Simulation summary

With rev-vdW-DF2, we obtain for Ru(acac)2(CO)2 adsorbed on Ru(0001) precovered with 1.3 acac per nm² (1.59 nm² cell, acac: acetylacetonate) a shortest adsorbate-surface Ru-Ru bond length of 2.95 Å, a nearest-neighbour C_ads–Ru_surf distance of 2.04 Å, a nearest-neighbour O_ads–Ru_surf distance of 2.10 Å, a d_max(C-C) within the adsorbate of 1.51 Å, a longest Ru-O bond length in the adsorbate of 2.17 Å and a longest C-O bond length in the adsorbate of 1.42 Å.